formula & symmetry & case & functional & remark & result \\
\hline
aqueous-phase Si–O bond cleavage by H2O, aided by H3PO4, in the SiO_xN_y model cluster SiF3-OSi(NH2)3 & - & associative pathway, 3 additional explicit waters, etchant concentration 1 mol/L & PBE0-D3(BJ)/SMD//B3LYP-D4 & this method missed its lab check & Gibbs free energy barrier at 25 °C (largest rise from the reactants or any preceding minimum) 38.6 kJ mol⁻¹; decadic logarithm of the Eyring–Polanyi rate per bond in s⁻¹ at 25 °C with etchant at 1 mol dm⁻³ 6.0 \\
amorphous Al2O3 surface with OH at an areal density of 7.2 nm⁻² & - & O atom (bonded to C, and to Al of the surface) of intact adsorbed EtCOOH, adsorption density 0.90 nm⁻² & r2SCAN+rVV10 & one small patch, and a learned potential made the glass; the surface is metastable, as it has a lower form & internuclear distance of the oxygen-carbon bond 1.24 Å; adsorbate–surface O–Al bond length 1.90 Å; height above the topmost non-hydrogen atom of the adsorbate-free surface 0.0 Å \\
interstitial F at the (131) twin boundary in C54 TiSi2 & - & one solute atom per 0.73 nm², with a the shortest axis and c the longest & r2SCAN & not checked against measurements & ΔW_sep per solute atom (Rice-Wang), as-cleaved solute site, negative for embrittlement -2.58 eV; solute-induced change in work of separation, without solute migration to a more stable surface site -0.57 J/m²; free surface segregation energy of an interstitial solute relative to bulk TiSi2, solute left in place on cleaving (< 0 when bound) -3.59 eV \\
gaseous MoCl4(NMe2) & - & name: tetrachloro(dimethylamido)molybdenum & ωB97X-D3(BJ) & - & Hirshfeld charge of the molybdenum atom 0.70 e; Hirshfeld charge q(Cl) per atom -0.22 e; net Hirshfeld charge on the dimethylamide ligand 0.16 e; Hirshfeld atomic spin population of molybdenum 0.83; Hirshfeld spin population on each Cl atom 0.05; Hirshfeld spin density on the NMe2 ligand -0.03 \\
molybdenum & Im-3m & randomly distributed substitutional Al on Mo sites, 3.0 for every 100 atomic sites of the perfect crystal & r2SCAN on PBEsol geometries & - & electronic density of states at the Fermi energy, N(EF) 0.52 states/(eV atom) \\
Zr(NMe2)4 adsorbed on amorphous HfO2 with 6.7 OH per nm² & - & adsorbed without dissociation, 0.84/nm² & r2SCAN+rVV10 & one small patch, and a learned potential made the glass; at best metastable, as a reacted form is lower in r2SCAN+rVV10; a bond of the surface opens & substrate deformation energy E_def,sub 1.00 eV; E(adsorbate in adsorbed geometry) − E(relaxed free adsorbate) 1.06 eV; adsorbate-surface interaction energy relative to the deformed fragments -4.22 eV; nonlocal dispersion contribution to the adsorption energy -0.69 eV \\
the gas-phase dissociation TaCl2Br2 → TaCl2Br + Br & - & - & B2GP-PLYP-D3(BJ)//ωB97X-D3(BJ) & not checked against measurements; a ground state's spin is unsure & D_0 3.93 eV \\
amorphous InGaZnO4 & - & O atom (bonded to 2 In and 1 Ga; 2.79 Å from the defect) at an O vacancy (charge 0; the missing O was bonded to 1 In, 1 Ga and 1 Zn; nearest metals Ga at 1.7 Å, Zn at 1.8 Å, In at 2.4 Å, Zn at 3.2 Å and In at 3.4 Å) & r2SCAN & such values missed their lab check; a learned potential made the glass & oxygen-17 quadrupolar coupling C_Q 4.90 MHz; electric field gradient asymmetry parameter 0.86 \\
amorphous 5:1:3 indium-gallium-zinc oxide & - & O atom (bonded to 4 In; to 3 In without the defect; 3.93 Å from the defect) at an O vacancy holding one H (charge +1; as H on metal; the missing O was bonded to 3 In and 1 Zn; nearest metals In at 2.0 Å, In at 2.2 Å, Zn at 2.2 Å, In at 2.7 Å and In at 3.5 Å) & r2SCAN & such values missed their lab check; a learned potential made the glass & oxygen-17 quadrupolar coupling C_Q 3.55 MHz; electric field gradient asymmetry parameter 0.26 \\
HfCp2Cl2 adsorbed on amorphous Si3N4 with 4.3 NH2 and 4.3 NH per nm² & - & adsorbed without dissociation, 0.86/nm² & ωB97M-V//r2SCAN+rVV10 & not checked against measurements; one small patch, and a learned potential made the glass; the surface is metastable, as it has a lower form & adsorption energy E_ads (negative = exothermic) -1.07 eV \\
aqueous reaction Si(NH2)3-NH2 + H2PO4⁻ (Si–N scission, SiN_x cluster model) & - & associative pathway, 3 additional explicit waters, etchant concentration 1 mol/L & ωB97M-V/SMD//B3LYP-D4 & this method missed its lab check; ωB97M-V's Si-N barriers are far below those from measured etch rates & Gibbs free energy barrier at 25 °C (largest rise from the reactants or any preceding minimum) 31.1 kJ mol⁻¹; decadic logarithm of the Eyring–Polanyi rate per bond in s⁻¹ at 25 °C with etchant at 1 mol dm⁻³ 7.3; dilute-limit log k at 25 °C (k = second-order Eyring rate constant per bond in M⁻¹ s⁻¹) 7.3 \\
an N dangling bond (backed by two Si) near the interface of Si3N4 on Si(001) & - & 0.1 Å into the Si from interface 2, total charge 0, reaction: N• + H2 → N-H + H & r2SCAN & one path at one site in one model; the released atom ends up bonded, not free; only H's modes are counted, with one too many at the saddle; not checked against measurements & ZPE correction to the forward barrier (H) -0.005 eV; zero-point energy of the transition state minus that of the reactant state, with deuterium -0.004 eV; ZPE correction to the reverse activation energy (H) -0.128 eV; zero-point vibrational energy correction to the reverse activation barrier, deuterium isotope -0.091 eV; reaction ZPE change, products minus reactants, with ¹H 0.123 eV; zero-point energy correction to the reaction energy, with deuterium 0.087 eV \\